First-principles data

When the reaction Co(CO)3(NO)* → Co(CO)3* + NO* on Si-terminated CoSi2(111) whose surface already holds 2.7 N(CH3)2 per nm² (A = 1.12 nm²) is calculated with r²SCAN+rVV10//rev-vdW-DF2 (remark: the same calculation in rev-vdW-DF2 missed its lab check on clean surfaces' barriers; the clean surface's value is doubtful; DFT didn't follow the whole path), the change in apparent activation energy relative to the clean surface, both measured from the gas phase is -0.38 eV.
When Pd_In in zinc blende InP in F-43m, No. 216 (net magnetization 2 μB (q = -1), 1 μB (q = -2)) is calculated with HISS (remark: the spin is unsure; such values missed their lab check), the vertical photoluminescence energy for electron capture at charge -1 is 0.15 eV, the Franck-Condon photoionization energy for electron release from charge -2 is 0.50 eV, the vertical transition energy for radiative hole capture, initial charge state -2 is 1.23 eV and the vertical hole photoionization energy of the defect in charge state -1 is 1.58 eV.